Computed values

HSE06+D3 predicts that C4H5ClN2O4 [No. 14] (at a pressure of 3 GPa) (remark: doubtful) has a hole effective mass m_h* harmonically averaged over directions of 5.532 m_e.